Computed values

1. AgCu in P4/mmm, ε = +2% along [100], all other strain components zero: LAK (remark: doubtful) ⟨vF⟩ 12.56 10⁵ m/s